compound; system; functional; remark; result
substitutional F on the O site in amorphous In-Zn-O (In:Zn = 1:1); first coordination shell of the O site before defect formation: Zn 1.96 Å, In 2.09 Å, In 2.14 Å, Zn 2.22 Å; r²SCAN; "a learned potential made the glass; not checked against measurements; one site in one model"; Fermi level, counted upwards from the conduction band minimum, at which the ion takes two electrons and parts into a neutral O vacancy and a distant ion (charge +1) 0.96 eV
molybdenum interstitial in amorphous TiSi2O6; charge state q = +3, electron chemical potential at midgap, average over the cells' most stable sites; r2SCAN+rVV10 on r2SCAN geometries; "not checked against measurements; a learned potential made the glass"; "E_sol (ref. bulk Mo) 0.99 eV; dissolution energy with respect to a free Mo atom -5.00 eV"
a-InGaZnO (In:Ga:Zn = 2:1:2); Zn atom (bonded to 4 O at 1.89 to 2.02 Å), pristine, quenched model 5; r2SCAN with semicore states; "such values missed their lab check; a learned potential made the glass; the sign means little, as η is near 1"; ⁶⁷Zn C_Q -17.1 MHz
bimolecular gas-phase exchange HfH2(CH3O)2 + AlH3 → HfH3(CH3O) + AlH2(CH3O); -; transition-state theory with Eckart tunneling on PW6B95-D3(BJ)//ωB97X-D3(BJ); "not checked against measurements; in ωB97M-V at 300 °C it's limited by the products' separation, so only an upper bound; overstated, as the saddle lies below the reactants; the pair may be trapped as a complex"; "log₁₀[k_∞(100 °C)/(cm³ molec⁻¹ s⁻¹)] -19.0; log₁₀[k_∞(200 °C)/(cm³ molec⁻¹ s⁻¹)] -16.8; log₁₀[k_∞(300 °C)/(cm³ molec⁻¹ s⁻¹)] -15.4; log₁₀[k_∞(400 °C)/(cm³ molec⁻¹ s⁻¹)] -14.4"